Computed values

When the (331) surface plane of Cu is calculated with r2SCAN+rVV10, the surface formation energy is 2.1 J/m2. Measurements on Cu (Fm-3m) find a mean surface energy of 1.78 J/m².
We ran DFT-r2SCAN on the (11-1) surface plane of NbW4 in C2/m, No. 12 and found that its surface formation energy is 3.8 J/m2.
We ran r2SCAN+D4 on the (11-20) surface of Sb4Te3S3 in R3m and found that its surface formation energy is 0.4 J/m2.
When the (031) surface plane of TbDy2Pd in Pnma, No. 62 is calculated with DFT-r2SCAN, the surface formation energy is 1.1 J/m2.
When the (100) surface plane of Y3NbO in Pm-3m, No. 221 is calculated with r2SCAN+rVV10, the surface formation energy is 1.2 J/m2.
We ran DFT-r2SCAN on the (10-12) surface of Hf4GaN2 in P63/mmc and found that its surface formation energy is 2.0 J/m2.
We ran DFT-r2SCAN on the (112) surface plane of Fe13Co3 in P4/mmm, No. 123 and found that its surface formation energy is 2.8 J/m2.
When the (011) surface plane of AlTi2O5 in Cmc21, No. 36 is calculated with DFT-r2SCAN, the surface formation energy is 1.0 J/m2.
When the (13-2) surface plane of BaW2O6 in C2/m, No. 12 is calculated with DFT-r2SCAN, the surface formation energy is 0.7 J/m2.
When the (01-2) surface plane of ordered Hf0.875Ti0.125O2 in P-1, No. 2 is calculated with DFT-r2SCAN, the surface formation energy is 1.5 J/m2.
When the (112) surface plane of PbPr2Se4 in I-42d, No. 122 is calculated with r2SCAN+rVV10, the surface formation energy is 0.7 J/m2.
We ran DFT-r2SCAN on the (0001) surface plane of γ-Ba4Ta2O9 in P63/m, No. 176 (remark: may be polar) and found that its surface formation energy is 1.3 J/m2.
When the (31-2) surface plane of Co3Pt8 in C2/m, No. 12 is calculated with DFT-r2SCAN, the surface formation energy is 1.7 J/m2.
We ran r2SCAN+rVV10 on the (301) surface plane of BiSbS3 in Pnma, No. 62 and found that its surface formation energy is 0.3 J/m2.
We ran DFT-PBEsol on the (10-13) surface plane of AlB2-type MgB2 in P6/mmm, No. 191 and found that its surface formation energy is 2.0 J/m2.
We ran r2SCAN+rVV10 on the (211) surface of Cu2BeSnS4 in I-4 (remark: may be polar) and found that its surface formation energy is 0.8 J/m2.
We ran r2SCAN+rVV10 on the (114) surface plane of ordered MgTe0.25Se0.5S0.25 in P-4m2, No. 115 and found that its surface formation energy is 0.6 J/m2.
We ran DFT-r2SCAN on the (311) surface plane of Y4PtIn in F-43m, No. 216 and found that its surface formation energy is 1.2 J/m2.
When the (011) surface plane of BaAu2SnS4 in C2221, No. 20 is calculated with r2SCAN+rVV10, the surface formation energy is 0.4 J/m2.
When the (011) surface plane of LiCaTa2O6F in Imma, No. 74 is calculated with DFT-r2SCAN (remark: may be polar), the surface formation energy is 2.2 J/m2.
When the (312) surface plane of Hf4NiIr in I422, No. 97 is calculated with DFT-r2SCAN, the surface formation energy is 2.0 J/m2.
When the (100) surface plane of Ta5V in Cmmm, No. 65 is calculated with DFT-r2SCAN, the surface formation energy is 2.5 J/m2.
When the (20-21) surface plane of ScNbN2 in P63/mmc, No. 194 is calculated with DFT-r2SCAN, the surface formation energy is 2.5 J/m2.
When the (21-30) surface plane of Ta2Fe3Ge in P63/mmc, No. 194 is calculated with DFT-r2SCAN, the surface formation energy is 2.5 J/m2.